First-principles data

* chalcopyrite cadmium silicon diarsenide (I4̄2d), germanium replacing arsenic, 1 in 16: r²SCAN energy of substitution 1.3 eV
* ScFe4Si2 (P42/mnm), (001) surface, 3.7 Å film: PBEsol+DMFT largest local d moment surviving at long times in the paramagnet 1.556 μ_B, maximum equal-time d-shell moment 2.268 μ_B, quasiparticle mass renormalization 3.234
* YNbSi (P4/nmm): HSE06 (remark: doubtful: it includes the strain energy of another functional's geometry) enthalpy of formation -0.7 eV atom⁻¹
* nickeline (nickel monoarsenide) (P6₃/mmc), neutral arsenic vacancy, 32-atom cell: GGA-PBEsol average DOS within approximately ±0.4 eV of the Fermi level 0.584 states/eV per atom